DFT results

Task: estimate the r²SCAN result for SnRhCa₃ (Fmmm, #69).
Answer: plasma frequency ω_p 2.74 eV, v_F,rms 4.81 ×10⁵ m/s, ρλ 34.0 ×10⁻¹⁶ Ω m², smallest principal plasma frequency 2.21 eV, largest principal value of ω_p 3.29 eV and ρλ product along the best axis 27.2 ×10⁻¹⁶ Ω m²

Q: What does r²SCAN give for IrNi₃V (Cm, #8)?
A: The plasma frequency ω_p is 3.20 eV, the v_F,rms is 2.08 ×10⁵ m/s, the ρλ is 11.9 ×10⁻¹⁶ Ω m², the smallest principal plasma frequency is 2.99 eV, the largest principal value of ω_p is 3.33 eV and the ρλ product along the best axis is 10.7 ×10⁻¹⁶ Ω m².

Task: estimate the r²SCAN result for Au₂Fe (C2/m, #12).
Answer: plasma frequency ω_p 4.50 eV, v_F,rms 5.11 ×10⁵ m/s, ρλ 13.5 ×10⁻¹⁶ Ω m², smallest principal plasma frequency 3.22 eV, largest principal value of ω_p 5.51 eV and ρλ product along the best axis 9.16 ×10⁻¹⁶ Ω m²

Q: What does r²SCAN give for InSc₄ (I4/m, #87)?
A: The plasma frequency ω_p is 2.20 eV, the v_F,rms is 2.47 ×10⁵ m/s, the ρλ is 26.5 ×10⁻¹⁶ Ω m², the smallest principal plasma frequency is 2.17 eV, the largest principal value of ω_p is 2.25 eV and the ρλ product along the best axis is 26.3 ×10⁻¹⁶ Ω m².

Q: What does r²SCAN give for Rh₇Y₃P₂ (Cmmm, #65)?
A: The plasma frequency ω_p is 3.23 eV, the v_F,rms is 3.66 ×10⁵ m/s, the ρλ is 18.6 ×10⁻¹⁶ Ω m², the smallest principal plasma frequency is 2.78 eV, the largest principal value of ω_p is 3.81 eV and the ρλ product along the best axis is 13.4 ×10⁻¹⁶ Ω m².

Task: estimate the r²SCAN result for Mn₁₂Ca₂P₇ (P6̄, #174).
Answer: plasma frequency ω_p 1.11 eV, v_F,rms 1.19 ×10⁵ m/s, ρλ 53.3 ×10⁻¹⁶ Ω m², smallest principal plasma frequency 1.04 eV, largest principal value of ω_p 1.23 eV and ρλ product along the best axis 46.3 ×10⁻¹⁶ Ω m²

Task: estimate the r²SCAN result for La₄NSeS₂ (P2/m, #10).
Answer: plasma frequency ω_p 2.99 eV, v_F,rms 4.25 ×10⁵ m/s, ρλ 25.4 ×10⁻¹⁶ Ω m², smallest principal plasma frequency 2.63 eV, largest principal value of ω_p 3.29 eV and ρλ product along the best axis 21.8 ×10⁻¹⁶ Ω m²

Q: What does r²SCAN give for AlZr₄Ge (P4/mcc, #124)?
A: The plasma frequency ω_p is 3.45 eV, the v_F,rms is 3.59 ×10⁵ m/s, the ρλ is 15.8 ×10⁻¹⁶ Ω m², the smallest principal plasma frequency is 3.11 eV, the largest principal value of ω_p is 4.06 eV and the ρλ product along the best axis is 12.6 ×10⁻¹⁶ Ω m².

Q: What does r²SCAN give for Ir₈Fe (I4/mmm, #139)?
A: The plasma frequency ω_p is 5.35 eV, the v_F,rms is 4.12 ×10⁵ m/s, the ρλ is 8.00 ×10⁻¹⁶ Ω m², the smallest principal plasma frequency is 5.32 eV, the largest principal value of ω_p is 5.40 eV and the ρλ product along the best axis is 7.43 ×10⁻¹⁶ Ω m².

Q: What does r²SCAN give for Zn₄La₃Ge₄ (Immm, #71)?
A: The plasma frequency ω_p is 2.98 eV, the v_F,rms is 4.73 ×10⁵ m/s, the ρλ is 27.8 ×10⁻¹⁶ Ω m², the smallest principal plasma frequency is 2.87 eV, the largest principal value of ω_p is 3.06 eV and the ρλ product along the best axis is 26.9 ×10⁻¹⁶ Ω m².

Task: estimate the r²SCAN result for Ru₅TiSc₄ (P4/mmm, #123).
Answer: plasma frequency ω_p 6.32 eV, v_F,rms 6.17 ×10⁵ m/s, ρλ 8.34 ×10⁻¹⁶ Ω m², smallest principal plasma frequency 5.65 eV, largest principal value of ω_p 6.62 eV and ρλ product along the best axis 7.73 ×10⁻¹⁶ Ω m²

Q: What does r²SCAN give for Mg₄Y₃Sr (P4/mmm, #123)?
A: The plasma frequency ω_p is 3.06 eV, the v_F,rms is 3.42 ×10⁵ m/s, the ρλ is 20.0 ×10⁻¹⁶ Ω m², the smallest principal plasma frequency is 2.94 eV, the largest principal value of ω_p is 3.29 eV and the ρλ product along the best axis is 17.7 ×10⁻¹⁶ Ω m².

Q: What does r²SCAN give for Bi₂NiSc₄ (I4/mcm, #140)?
A: The plasma frequency ω_p is 0.46 eV, the v_F,rms is 1.45 ×10⁵ m/s, the ρλ is 446 ×10⁻¹⁶ Ω m², the smallest principal plasma frequency is 0.42 eV, the largest principal value of ω_p is 0.52 eV and the ρλ product along the best axis is 265 ×10⁻¹⁶ Ω m².

Task: estimate the r²SCAN result for Ir₄TiLa₂Si₃ (P4̄m2, #115).
Answer: plasma frequency ω_p 2.91 eV, v_F,rms 3.58 ×10⁵ m/s, ρλ 22.0 ×10⁻¹⁶ Ω m², smallest principal plasma frequency 1.80 eV, largest principal value of ω_p 3.34 eV and ρλ product along the best axis 16.8 ×10⁻¹⁶ Ω m²

Q: What does r²SCAN give for Mn₄NbHf₃ (Pmmm, #47)?
A: The plasma frequency ω_p is 4.13 eV, the v_F,rms is 3.61 ×10⁵ m/s, the ρλ is 11.5 ×10⁻¹⁶ Ω m², the smallest principal plasma frequency is 3.70 eV, the largest principal value of ω_p is 4.44 eV and the ρλ product along the best axis is 9.35 ×10⁻¹⁶ Ω m².

Q: What does r²SCAN+rVV10 give for ZnGa3Sb4 (I-42m)?
A: The plasma frequency ω_p is 3.70 eV, the v_F,rms is 7.15 ×10⁵ m/s, the ρλ is 26.7 ×10⁻¹⁶ Ω m², the smallest principal plasma frequency is 3.67 eV, the largest principal value of ω_p is 3.72 eV and the ρλ product along the best axis is 26.3 ×10⁻¹⁶ Ω m².